Formula & System & Functional & Remark & d_TS(Ru-O), breaking bond [Å] & ν_imag of the transition state (magnitude, slab frozen) [cm⁻¹] & net adsorbate charge at the transition state from Bader analysis [e] & Change in forward activation energy on including zero-point energy [eV] \\
\hline
decomposition of adsorbed Ru(acac)2 to adsorbed Ru(acac) and adsorbed acetylacetonate on Ru(10-15) & acac: acetylacetonate & rev-vdW-DF2 & the barrier may be too low, as DFT didn't follow the whole path & 2.77 & 81 & -1.14 & -0.01 \\